Calculated properties

| compound | case | method | remark | result |
|---|---|---|---|---|
| tetragonal ZrO2:Sn (P42/nmc, Sn at 6.25% of cations) | ε_xx = ε_yy = 0% referred to the polar phase's (001) plane, this phase's own lowest-energy orientation, one SQS realization, Zr30Sn2O64 | DFT (r2SCAN) | not checked against measurements | calculated bandgap energy (counting any defect levels) 4.62 eV |
| bilayer of MoSiGeN4 (N-Ge-N-Mo-N-Si-N from the bottom) on MoSi2N4 in AbBcBbA CaAbAaC stacking | stacking notation starts at the bottom, capitals mark anions, common in-plane lattice imposed on the layers | r²SCAN+rVV10 | not checked against measurements | calculated bandgap energy 1.21 eV |